Simulation summary

## ordered Zr0.5Ti0.5Si (space group No. 38)
r²SCAN+rVV10 results
DOS near EF (about ±0.2 eV): 0.307 states/eV per atom
avg. Fermi velocity vF: 3.957 10⁵ m/s
E − E(Pmn21): 23.35 meV/atom